Computed values

gaseous In(OiPr)3⁻, doublet, anion of: triisopropoxoindium
functional: ωB97X-D3(BJ)
In–O interatomic distance (central atom to ligand): 2.084 Å
θ_min(O–In–O): 105 degrees
largest ∠O–In–O: 106 degrees

elementary step CH2CHCHCH2O* + O* → CH2CHCHCHO* + OH* on Ru(0001)
functional: rev-vdW-DF2
TS C···H distance (bond cleavage): 1.48 Å
hydrogen-oxygen distance in the activated complex (bond being formed): 1.16 Å
ν‡ (magnitude of the imaginary frequency, fixed slab): 1347 cm⁻¹
total net Bader charge of the adsorbed species in the TS geometry: -1.29 e
ZPE correction to the forward barrier: -0.21 eV

8-formula-unit BaTiO3 perovskite supercell with 1 Si substituted for Ti, stress-free, space group Cm, pseudocubic axes a ≤ b ≤ c
functional: PBEsol on r²SCAN+rVV10 geometries
remark: this method missed its lab check; functionals give different space groups
ε_∞ along a: 5.94
high-frequency relative permittivity ε_∞ in the b direction: 5.94
ε_∞ along c: 5.33

TaCl5/MgO(100), clean surface, coverage 0.71 per nm², intact
functional: HSE06-D3//r²SCAN+rVV10
remark: not checked against measurements; a bond of the surface opens
E_slab+ads − E_slab − E_ads,free: -3.33 eV

alpha-cristobalite SiO2(101) with mixed OSiMe3/OH termination (2.4 and 2.4 groups/nm², respectively), band of the antisymmetric Si-O stretch of O bonded to two Si (the higher in wavenumber of 2 such; one mode per cell), 1.6 nm² cell
functional: PBEsol
remark: such values missed their lab check in r2SCAN+rVV10; one of several forms of this termination
harmonic frequency ω: 1109 cm⁻¹

Al0.67Sc0.33N, layered hexagonal, buckling suppressed by constraint, Lu dopant on 16.7% of cation sites, stress-free, one quasi-random Al24Sc16Lu8N48 cell
functional: r²SCAN+rVV10
effective number of nearest neighbors of Al: 4.3
mean bond length at Al sites: 1.987 Å
effective number of nearest neighbors of Sc: 4.8
mean bond length at Sc sites: 2.133 Å
effective number of nearest neighbors of Lu: 4.9
mean bond length at Lu sites: 2.202 Å

the reaction SiH* → H* + Si* on Si-terminated HfSi(210) (axes b < c < a)
functional: optB88-vdW//rev-vdW-DF2
remark: the same calculation in rev-vdW-DF2 missed its lab check
activation barrier relative to the adsorbed reactant: 0.39 eV

gas-phase reaction e + ZrF4(NH3) → ZrF3(NH3) + F⁺ + 2e
functional: r²SCAN-D4//ωB97X-D3(BJ)
remark: not checked against measurements
0 K thermochemical threshold energy: 24.27 eV

Nb in Im-3m, Mo migration by the vacancy mechanism, on Nb's site, paired with a vacancy of Nb
functional: r2SCAN
remark: not checked against measurements
migration barrier in all three dimensions: 1.26 eV
highest transition-state energy among the impurity hops, referenced to the ground-state impurity–vacancy complex: 1.26 eV
binding energy of the solute–vacancy pair (positive values mean binding): 0.10 eV

the gas-phase reaction CH3N(CH3)CHCHN(CH3)CH3 → CH3N(CH3)CHCHNCH3 + CH3
functional: a collision-limit estimate on CCSD(T)//PBE0-D3(BJ) with Lindemann falloff
remark: not checked against measurements
log10 of an upper bound on the rate constant in s⁻¹ at 300 °C, in 100 Pa of N2: -2.4

antipolar o-ZrO2 (Pbca) with Ce substituted at 25% of the cation sites, stress-free, one quasi-random Zr24Ce8O64 cell
functional: PBEsol
remark: not checked against measurements; the polar phase is strongly distorted
relative energy with respect to the ferroelectric Pca2_1 phase: 6.6 meV per formula unit

gas-phase dissociative electron attachment e⁻ + FeCp(CO) → Fe(CO)⁻ + Cp
functional: r²SCAN-D4//ωB97X-D3(BJ)
remark: not checked against measurements
0 K thermochemical threshold energy: 3.14 eV

Zr2SnC MAX phase
functional: r2SCAN
lattice parameter a: 3.377 Å
lattice parameter c: 14.653 Å
observed: a = 3.36, c = 14.6 Å

one Sn atom on free-standing pristine hexagonal bilayer SiO2, at the transition state for passing through
functional: r²SCAN+rVV10
distance from the sheet's mid-plane: 1.75 Å
q_Bader(Sn): 0.20 e
local magnetic moment on the Sn atom from Hirshfeld partitioning: 1.23 Bohr magnetons
total magnetic moment: 2 Bohr magnetons
shortest tin–oxygen distance: 2.56 Å
shortest tin–silicon distance: 3.07 Å

HfO2 in the polar orthorhombic Pca2_1 structure with Al replacing 6.25% and Ti replacing 3.12% of the cations, charge-balanced by vacancies on 1.56% of the O sites, stress-free, one quasi-random Hf29Al2TiO63 cell, uniform polarization reversal with oxygen crossing the cation planes, through Pbcm
functional: HSE06 on r²SCAN+rVV10 geometries
remark: not checked against measurements
energy barrier for polarization reversal: 180.1 meV per formula unit

CH3CH2CH3(a) → CH3CH2CH2(a) + H(a) on the Si-terminated (10-12) face of NbSi2
functional: RPBE//rev-vdW-DF2
remark: the reactant is unbound in this method, so this means little
activation barrier relative to the adsorbed reactant: 1.51 eV

BN in F-43m, cubic, pair made of hydrogen in an interstitial position and hydrogen in an interstitial position, in its lowest form at each charge
functional: r2SCAN
remark: not checked against measurements
relaxation volume in charge state 0: 7.6 Å^3
biaxial strain coefficient of the formation energy, (001) plane, tensile strain positive, charge state q = 0: -293 meV/%
lowest slope of formation energy vs. tensile strain among defect orientations, uniaxial stress along [110], charge 0: -207 meV/%
rate of change of the formation energy with uniaxial-stress tensile strain along [110], q = 0, highest value over orientations: -88 meV/%

interstitial H atom in the vicinity of the a-Hf0.5Zr0.5O2/a-SiO2 interface, 0.1 Å into the amorphous Hf0.5Zr0.5O2 from interface 1, bonded to 1 O at charge +1, bonded to 1 Hf at charge -1, Fermi level at the VBM of amorphous Hf0.5Zr0.5O2, against H2 molecules
functional: HSE06
remark: one site in one model; its depth differs with its charge; not checked against measurements
formation energy, charge state +1: -3.06 eV

Si2Cl6 adsorbed on bare monoclinic ZrO2(-111), coverage 0.75 per nm², intact
functional: r²SCAN+rVV10
remark: not checked against measurements; at best metastable, as a reacted form is lower in r2SCAN+rVV10
E_slab+ads − E_slab − E_ads,free: -2.05 eV

a 6-atom Zn cluster on bare monoclinic HfO2(-111), unreacted with the surface
functional: r²SCAN+rVV10
remark: this method missed its lab check
energy of the heaped or upright form less the flat-lying form: 0.11 eV

abstraction reaction Pt(CH3)2(CO)2 + H → Pt(CH2)(CH3)(CO)2 + H2 in the gas phase
functional: ωB97X-D3(BJ)
reacting C-H bond length in reactant 1: 1.10 Å
BO_Mayer(C–H) of the reacting bond in reactant 1: 0.95
Hirshfeld charge q_Pt in reactant 1: 0.27 e
Hirshfeld partial charge on C at the reaction center of the first reactant: -0.26 e

diamond cubic Si in Fd-3m, cubic, pair made of a substitutional platinum impurity and sodium in an interstitial position, net spin 0 μB at charge +1 and 1 μB at charge 0
functional: r2SCAN
remark: the spin is unsure; such values missed their lab check
Franck–Condon shift d_FC in charge state +1, from the geometry of charge state 0: 0.13 eV
Huang–Rhys factor for lattice relaxation after the charge-state change 0 → +1, evaluated in charge state +1: 6.8
energy of the effective phonon mode at charge +1, 1D configuration coordinate for the +1/0 transition: 19 meV
Franck–Condon shift d_FC in charge state 0, from the geometry of charge state +1: 0.11 eV
Huang–Rhys factor for lattice relaxation after the charge-state change +1 → 0, evaluated in charge state 0: 8.6
energy of the effective phonon mode at charge 0, 1D configuration coordinate for the +1/0 transition: 13 meV

Al_Ga with added H near the a-HfO2/a-InGa3Zn2O8 interface, 3.0 Å into the amorphous InGa3Zn2O8 from interface 1
functional: HISS
remark: one site in one model; shallow levels aren't counted
thermodynamically stable charge state for all Fermi levels in the gap of amorphous InGa3Zn2O8: 1 e

Ni3Si in Pm-3m, cubic, C at a vacancy trap on the Ni sublattice
functional: PBEsol on rescaled r²SCAN geometries
remark: not checked against measurements
log10 of the vacancy-to-host-atom ratio at which half of the carbon is trapped at 100 °C: -7.5
log10 of the vacancy-to-host-atom ratio at which half of the carbon is trapped at 400 °C: -4.6
log10 of the vacancy-to-host-atom ratio at which half of the carbon is trapped at 800 °C: -3.3

β-Si3N4(0001) with 6.0 NH2 and 6.0 NH per nm², reaction N-Hf(NEtMe)3* + NH3 → N-Hf(NH2)(NEtMe)2* + HNEtMe (co-reactant's ligand exchange; following N-H* + Hf(NEtMe)4 → N-Hf(NEtMe)3* + HNEtMe; the grafted Hf is bonded to one NH and one NH2 of the surface), 1.50 nm² cell
functional: transition-state theory on ωB97M-V//r²SCAN+rVV10
remark: r2SCAN+rVV10 missed its lab check on barriers
log rate (base 10, s⁻¹ per free site) with the gas at 1 Torr as the initial state, at 100 °C: -2.4
log rate (base 10, s⁻¹ per free site) with the gas at 1 Torr as the initial state, at 200 °C: -1.4
log rate (base 10, s⁻¹ per free site) with the gas at 1 Torr as the initial state, at 300 °C: -0.7
log rate (base 10, s⁻¹ per free site) with the gas at 1 Torr as the initial state, at 400 °C: -0.2
log10 k_ads→TS (k in s⁻¹) at 100 °C: 0.9
log10 k_ads→TS (k in s⁻¹) at 200 °C: 3.5

acid dissociation [Ru(C2H4NO2)(H2O)4]²⁺ ⇌ [Ru(C2H4NO2)(OH)(H2O)3]⁺ + H⁺ in water, ligand, in any protonation state: glycinate
functional: ωB97M-V/SMD//B3LYP-D4 with 12 explicit outer waters
remark: this method missed its lab check; the method's mean absolute error on like measurements is 1.6 log units
−log K_a at 25 °C: 0.3
standard Gibbs energy of reaction (Δ_rG°) at 25 °C: 1.6 kJ mol⁻¹

MeSH adsorbed on bare C54-TiSi2(001), coverage 0.64 per nm², intact
functional: rev-vdW-DF2
remark: the thin slab distorts; the surface is metastable, as it has a lower form
minimum S-Ti distance between adsorbate S and surface Ti: 2.56 Å

Ta at the coincidence interface of Mo(110) with TiN(001), one solute atom per 0.84 nm², matched at 12:10 surface cells, rotated by 26.2°, TiN strained by -1.9% and -4.1%
functional: RPBE
remark: not checked against measurements; an idealized interface, with no sites tried inside the TiN
E_seg at the most favorable segregation site, relative to a substitutional site in bulk Mo (negative if bound): -0.05 eV

MgGa in I41/a, tetragonal, r2SCAN structure
functional: r²SCAN + SOC + Boltzmann transport with a constant mean free path
remark: the same calculation in r2SCAN missed its lab check
ordinary low-field Hall coefficient R_H for B ∥ a at 295 K (negative for electrons): 1.28 ×10⁻¹⁰ m³/C
initial slope dρ_H/dB of the ordinary Hall resistivity at 295 K for B ∥ c (negative if electron-like): 2.80 ×10⁻¹⁰ m³/C
ordinary R_H at 295 K (low-field limit, directional average, negative if electron-like): 1.78 ×10⁻¹⁰ m³/C

AlCl3 on the clean SrO-terminated tetragonal SrTiO3(001) surface, coverage 0.83 per nm², intact
functional: RPBE-D3//r²SCAN+rVV10
remark: not checked against measurements; the real surface's reconstruction is left out
adsorption energy relative to ½ Al2Cl6: -3.60 eV

gas-phase dissociation InMe(OAc) → In(OAc) + CH3
functional: B2GP-PLYP-D3(BJ)//ωB97X-D3(BJ)
remark: not checked against measurements
energy required to break the bond at T = 0 K: 0.62 eV

α-Al2O3, zinc-on-aluminum substitution, charge +1, spin 1, about C3 symmetry
functional: DD-PBE0 on HSE06 geometries
remark: such values missed their lab check; not corrected for spin contamination
electron spin dipole-dipole part of the fine-structure parameter D: -300 MHz
unsigned ZFS E value (electron spin dipolar term only): 0.00 MHz